Calculated properties

[PBEsol + a Boltzmann size-effect model] AlTa₃C₂ (P6₃/mmc), orientation-averaged, single crystal, diffuse surface scattering (p = 0) (remark: not checked against measurements; its bulk resistivity comes from a calculation that missed its lab check): resistivity of a 5 nm wide square wire at 295 K = 162 μΩ·cm, resistivity of a 10 nm wide square wire at 295 K = 94.5 μΩ·cm, resistivity of a 20 nm wide square wire at 295 K = 59.7 μΩ·cm, resistivity of a 50 nm wide square wire at 295 K = 38.3 μΩ·cm
[r2SCAN + a Boltzmann size-effect model] Pd₂Nb (Immm), J ⟂ [100] within the (011) surface plane, single crystal, Fuchs-Sondheimer-type diffuse surfaces with p = 0 (remark: not checked against measurements; its bulk resistivity comes from a calculation that missed its lab check): resistivity of a 5 nm wide square wire at 295 K = 47.1 μΩ·cm, resistivity of a 10 nm wide square wire at 295 K = 32.8 μΩ·cm, resistivity of a 20 nm wide square wire at 295 K = 25.5 μΩ·cm
[r2SCAN + a Boltzmann size-effect model] PdLa (Cmcm), J ∥ [001] on (100), single crystal, Fuchs-Sondheimer-type diffuse surfaces with p = 0 (remark: not checked against measurements; its bulk resistivity comes from a calculation that missed its lab check): resistivity of a 5 nm wide square wire at 295 K = 32.2 μΩ·cm, resistivity of a 10 nm wide square wire at 295 K = 24.4 μΩ·cm, resistivity of a 20 nm wide square wire at 295 K = 20.7 μΩ·cm
[r2SCAN + a Boltzmann size-effect model] YNi4Si (Cmmm), (001) top surface, current in that plane and perpendicular to [110], single crystal with fully diffuse surfaces, with the a axis shorter than b (remark: not checked against measurements; its bulk resistivity comes from a calculation that missed its lab check): resistivity of a 5 nm wide square wire at 295 K = 45.0 μΩ·cm, resistivity of a 10 nm wide square wire at 295 K = 30.8 μΩ·cm, resistivity of a 20 nm wide square wire at 295 K = 23.6 μΩ·cm
[r2SCAN + a Boltzmann size-effect model] ScGe₂ (Cmcm), J ⟂ [001] within the (100) surface plane, single crystal, Fuchs-Sondheimer-type diffuse surfaces with p = 0 (remark: not checked against measurements; its bulk resistivity comes from a calculation that missed its lab check): resistivity of a 5 nm wide square wire at 295 K = 74.8 μΩ·cm, resistivity of a 10 nm wide square wire at 295 K = 52.2 μΩ·cm, resistivity of a 20 nm wide square wire at 295 K = 41.1 μΩ·cm
[r2SCAN + a Boltzmann size-effect model] CsCl-type GaRu, J ∥ [001] on (110), single crystal, Fuchs-Sondheimer-type diffuse surfaces with p = 0 (remark: not checked against measurements; its bulk resistivity comes from a calculation that missed its lab check): resistivity of a 5 nm wide square wire at 295 K = 19.7 μΩ·cm, resistivity of a 10 nm wide square wire at 295 K = 14.9 μΩ·cm, resistivity of a 20 nm wide square wire at 295 K = 12.5 μΩ·cm
[r2SCAN + a Boltzmann size-effect model] C14 CdCu₂, J ∥ [112̄0] on (0001), single crystal, Fuchs-Sondheimer-type diffuse surfaces with p = 0 (remark: not checked against measurements; its bulk resistivity comes from a calculation that missed its lab check): resistivity of a 5 nm wide square wire at 295 K = 18.5 μΩ·cm, resistivity of a 10 nm wide square wire at 295 K = 12.7 μΩ·cm, resistivity of a 20 nm wide square wire at 295 K = 9.63 μΩ·cm
[r2SCAN + SOC + a Boltzmann size-effect model] L12 InMg₃, orientation-averaged, single crystal, diffuse surface scattering (p = 0) (remark: not checked against measurements; its bulk resistivity comes from a calculation that missed its lab check): resistivity of a 5 nm wide square wire at 295 K = 25.7 μΩ·cm, resistivity of a 10 nm wide square wire at 295 K = 16.0 μΩ·cm, resistivity of a 20 nm wide square wire at 295 K = 11.0 μΩ·cm, resistivity of a 50 nm wide square wire at 295 K = 8.10 μΩ·cm
[r2SCAN + SOC + a Boltzmann size-effect model] half-Heusler PtMgSb (F4̄3m), orientation-averaged, single crystal, diffuse surface scattering (p = 0) (remark: not checked against measurements; its bulk resistivity comes from a calculation that missed its lab check): resistivity of a 5 nm wide square wire at 295 K = 36.9 μΩ·cm, resistivity of a 10 nm wide square wire at 295 K = 24.2 μΩ·cm, resistivity of a 20 nm wide square wire at 295 K = 17.9 μΩ·cm, resistivity of a 50 nm wide square wire at 295 K = 14.2 μΩ·cm
[r2SCAN + a Boltzmann size-effect model] NiAs-type NiBi (P63/mmc), (10-10) top surface, current along [-12-10], single crystal with fully diffuse surfaces (remark: not checked against measurements; its bulk resistivity comes from a calculation that missed its lab check): resistivity of a 5 nm wide square wire at 295 K = 27.7 μΩ·cm, resistivity of a 10 nm wide square wire at 295 K = 18.4 μΩ·cm, resistivity of a 20 nm wide square wire at 295 K = 13.7 μΩ·cm
[r2SCAN + a Boltzmann size-effect model] Ni₂CaSi₂ (I4/mmm), J ∥ [010] on (100), single crystal, Fuchs-Sondheimer-type diffuse surfaces with p = 0 (remark: not checked against measurements; its bulk resistivity comes from a calculation that missed its lab check): resistivity of a 5 nm wide square wire at 295 K = 30.0 μΩ·cm, resistivity of a 10 nm wide square wire at 295 K = 21.8 μΩ·cm, resistivity of a 20 nm wide square wire at 295 K = 17.6 μΩ·cm
[PBEsol + a Boltzmann size-effect model] BeTa₂ (I4/mcm), orientation-averaged, single crystal, diffuse surface scattering (p = 0) (remark: not checked against measurements; its bulk resistivity comes from a calculation that missed its lab check): resistivity of a 5 nm wide square wire at 295 K = 61.3 μΩ·cm, resistivity of a 10 nm wide square wire at 295 K = 48.7 μΩ·cm, resistivity of a 20 nm wide square wire at 295 K = 42.5 μΩ·cm, resistivity of a 50 nm wide square wire at 295 K = 39.1 μΩ·cm
[r2SCAN + a Boltzmann size-effect model] half-Heusler MgNiSb (F-43m), (111) top surface, current in that plane and perpendicular to [10-1], single crystal with fully diffuse surfaces (remark: not checked against measurements; its bulk resistivity comes from a calculation that missed its lab check): resistivity of a 5 nm wide square wire at 295 K = 29.3 μΩ·cm, resistivity of a 10 nm wide square wire at 295 K = 18.7 μΩ·cm, resistivity of a 20 nm wide square wire at 295 K = 13.5 μΩ·cm
[RPBE + a Boltzmann size-effect model] Ni₄YB (P6/mmm), orientation-averaged, single crystal, diffuse surface scattering (p = 0) (remark: not checked against measurements; its bulk resistivity comes from a calculation that missed its lab check): resistivity of a 5 nm wide square wire at 295 K = 66.9 μΩ·cm, resistivity of a 10 nm wide square wire at 295 K = 44.7 μΩ·cm, resistivity of a 20 nm wide square wire at 295 K = 33.5 μΩ·cm, resistivity of a 50 nm wide square wire at 295 K = 26.9 μΩ·cm
[r2SCAN + a Boltzmann size-effect model] Ni₂YSi₂ (I4/mmm), J ⟂ [11̄1] within the (110) surface plane, single crystal, Fuchs-Sondheimer-type diffuse surfaces with p = 0 (remark: not checked against measurements; its bulk resistivity comes from a calculation that missed its lab check): resistivity of a 5 nm wide square wire at 295 K = 41.8 μΩ·cm, resistivity of a 10 nm wide square wire at 295 K = 30.1 μΩ·cm, resistivity of a 20 nm wide square wire at 295 K = 24.1 μΩ·cm
[r2SCAN + a Boltzmann size-effect model] Li2PdGa (F-43m), (110) top surface, current in that plane and perpendicular to [1-10], single crystal with fully diffuse surfaces (remark: not checked against measurements; its bulk resistivity comes from a calculation that missed its lab check): resistivity of a 5 nm wide square wire at 295 K = 27.3 μΩ·cm, resistivity of a 10 nm wide square wire at 295 K = 17.7 μΩ·cm, resistivity of a 20 nm wide square wire at 295 K = 12.9 μΩ·cm
[r2SCAN + SOC + a Boltzmann size-effect model] SrAg2Ge2 (I4/mmm), averaged over orientations, single crystal with fully diffuse surfaces (remark: not checked against measurements; its bulk resistivity comes from a calculation that missed its lab check): resistivity of a 5 nm wide square wire at 295 K = 46.1 μΩ·cm, resistivity of a 10 nm wide square wire at 295 K = 29.6 μΩ·cm, resistivity of a 20 nm wide square wire at 295 K = 21.3 μΩ·cm, resistivity of a 50 nm wide square wire at 295 K = 16.3 μΩ·cm
[r2SCAN + a Boltzmann size-effect model] Cu₅Ca (P6/mmm), orientation-averaged, single crystal, diffuse surface scattering (p = 0) (remark: not checked against measurements; its bulk resistivity comes from a calculation that missed its lab check): resistivity of a 5 nm wide square wire at 295 K = 27.6 μΩ·cm, resistivity of a 10 nm wide square wire at 295 K = 16.8 μΩ·cm, resistivity of a 20 nm wide square wire at 295 K = 11.3 μΩ·cm, resistivity of a 50 nm wide square wire at 295 K = 8.04 μΩ·cm
[r2SCAN + a Boltzmann size-effect model] V₃B₂ (P4/mbm), J ⟂ [100] within the (001) surface plane, single crystal, Fuchs-Sondheimer-type diffuse surfaces with p = 0 (remark: not checked against measurements; its bulk resistivity comes from a calculation that missed its lab check): resistivity of a 5 nm wide square wire at 295 K = 57.3 μΩ·cm, resistivity of a 10 nm wide square wire at 295 K = 34.2 μΩ·cm, resistivity of a 20 nm wide square wire at 295 K = 22.6 μΩ·cm
[r2SCAN + a Boltzmann size-effect model] tetragonal ZnNi, J ∥ [11̄0] on (111), single crystal, Fuchs-Sondheimer-type diffuse surfaces with p = 0 (remark: not checked against measurements; its bulk resistivity comes from a calculation that missed its lab check): resistivity of a 5 nm wide square wire at 295 K = 37.3 μΩ·cm, resistivity of a 10 nm wide square wire at 295 K = 20.9 μΩ·cm, resistivity of a 20 nm wide square wire at 295 K = 12.6 μΩ·cm
[RPBE + a Boltzmann size-effect model] Ru₃ScC (Pm3̄m), orientation-averaged, single crystal, diffuse surface scattering (p = 0) (remark: not checked against measurements; its bulk resistivity comes from a calculation that missed its lab check): resistivity of a 5 nm wide square wire at 295 K = 46.2 μΩ·cm, resistivity of a 10 nm wide square wire at 295 K = 32.6 μΩ·cm, resistivity of a 20 nm wide square wire at 295 K = 25.7 μΩ·cm, resistivity of a 50 nm wide square wire at 295 K = 21.7 μΩ·cm
[r2SCAN + SOC + a Boltzmann size-effect model] tetragonal WSi₂ (I4/mmm), orientation-averaged, single crystal, diffuse surface scattering (p = 0) (remark: not checked against measurements; its bulk resistivity comes from a calculation that missed its lab check): resistivity of a 5 nm wide square wire at 295 K = 120 μΩ·cm, resistivity of a 10 nm wide square wire at 295 K = 66.1 μΩ·cm, resistivity of a 20 nm wide square wire at 295 K = 38.7 μΩ·cm, resistivity of a 50 nm wide square wire at 295 K = 21.9 μΩ·cm
[r2SCAN + a Boltzmann size-effect model] Al6Re (Cmcm), (110) top surface, current in that plane and perpendicular to [1-10], single crystal with fully diffuse surfaces (remark: not checked against measurements; its bulk resistivity comes from a calculation that missed its lab check): resistivity of a 5 nm wide square wire at 295 K = 82.5 μΩ·cm, resistivity of a 10 nm wide square wire at 295 K = 62.2 μΩ·cm, resistivity of a 20 nm wide square wire at 295 K = 51.7 μΩ·cm
[r2SCAN + a Boltzmann size-effect model] Nb2SnC MAX phase (P63/mmc), (0001) top surface, current along [11-20], single crystal with fully diffuse surfaces (remark: not checked against measurements; its bulk resistivity comes from a calculation that missed its lab check): resistivity of a 5 nm wide square wire at 295 K = 31.0 μΩ·cm, resistivity of a 10 nm wide square wire at 295 K = 22.1 μΩ·cm, resistivity of a 20 nm wide square wire at 295 K = 17.8 μΩ·cm
[RPBE + a Boltzmann size-effect model] antifluorite Rh₂P, orientation-averaged, single crystal, diffuse surface scattering (p = 0) (remark: not checked against measurements; its bulk resistivity comes from a calculation that missed its lab check): resistivity of a 5 nm wide square wire at 295 K = 23.2 μΩ·cm, resistivity of a 10 nm wide square wire at 295 K = 13.8 μΩ·cm, resistivity of a 20 nm wide square wire at 295 K = 9.02 μΩ·cm, resistivity of a 50 nm wide square wire at 295 K = 6.13 μΩ·cm
[r2SCAN + a Boltzmann size-effect model] Ni₃Mo (Pmmn), (001) top surface, in-plane current perpendicular to [100], single crystal, fully diffuse surfaces, setting with a < b (remark: not checked against measurements; its bulk resistivity comes from a calculation that missed its lab check): resistivity of a 5 nm wide square wire at 295 K = 15.9 μΩ·cm, resistivity of a 10 nm wide square wire at 295 K = 12.9 μΩ·cm, resistivity of a 20 nm wide square wire at 295 K = 11.4 μΩ·cm
[PBEsol + a Boltzmann size-effect model] Pt₂Mo (Immm), J ∥ [010] on (100), single crystal, Fuchs-Sondheimer-type diffuse surfaces with p = 0 (remark: not checked against measurements; its bulk resistivity comes from a calculation that missed its lab check; the lattice has imaginary phonons at 295 K in one or more functionals): resistivity of a 5 nm wide square wire at 295 K = 42.1 μΩ·cm, resistivity of a 10 nm wide square wire at 295 K = 29.4 μΩ·cm, resistivity of a 20 nm wide square wire at 295 K = 23.2 μΩ·cm
[r2SCAN + a Boltzmann size-effect model] CrB-type HfAl (Cmcm), (101) top surface, current in that plane and perpendicular to [10-1], single crystal with fully diffuse surfaces (remark: not checked against measurements; its bulk resistivity comes from a calculation that missed its lab check): resistivity of a 5 nm wide square wire at 295 K = 91.0 μΩ·cm, resistivity of a 10 nm wide square wire at 295 K = 66.6 μΩ·cm, resistivity of a 20 nm wide square wire at 295 K = 54.6 μΩ·cm
[r2SCAN + SOC + a Boltzmann size-effect model] L12 Zn₃Nb, orientation-averaged, single crystal, diffuse surface scattering (p = 0) (remark: not checked against measurements; its bulk resistivity comes from a calculation that missed its lab check): resistivity of a 5 nm wide square wire at 295 K = 41.0 μΩ·cm, resistivity of a 10 nm wide square wire at 295 K = 26.2 μΩ·cm, resistivity of a 20 nm wide square wire at 295 K = 18.7 μΩ·cm, resistivity of a 50 nm wide square wire at 295 K = 14.2 μΩ·cm
[r2SCAN + a Boltzmann size-effect model] fluorite-type In₂Pt, J ⟂ [110] within the (001) surface plane, single crystal, Fuchs-Sondheimer-type diffuse surfaces with p = 0 (remark: not checked against measurements; its bulk resistivity comes from a calculation that missed its lab check): resistivity of a 5 nm wide square wire at 295 K = 26.0 μΩ·cm, resistivity of a 10 nm wide square wire at 295 K = 15.6 μΩ·cm, resistivity of a 20 nm wide square wire at 295 K = 10.4 μΩ·cm
[r2SCAN + a Boltzmann size-effect model] NiAl₃ (Pnma), J ⟂ [010] within the (101) surface plane, single crystal, Fuchs-Sondheimer-type diffuse surfaces with p = 0 (remark: not checked against measurements; its bulk resistivity comes from a calculation that missed its lab check): resistivity of a 5 nm wide square wire at 295 K = 51.3 μΩ·cm, resistivity of a 10 nm wide square wire at 295 K = 32.8 μΩ·cm, resistivity of a 20 nm wide square wire at 295 K = 23.4 μΩ·cm
[r2SCAN + a Boltzmann size-effect model] MgAl2 (I41/amd), (110) top surface, current in that plane and perpendicular to [1-10], single crystal with fully diffuse surfaces (remark: not checked against measurements; its bulk resistivity comes from a calculation that missed its lab check): resistivity of a 5 nm wide square wire at 295 K = 25.1 μΩ·cm, resistivity of a 10 nm wide square wire at 295 K = 15.6 μΩ·cm, resistivity of a 20 nm wide square wire at 295 K = 10.8 μΩ·cm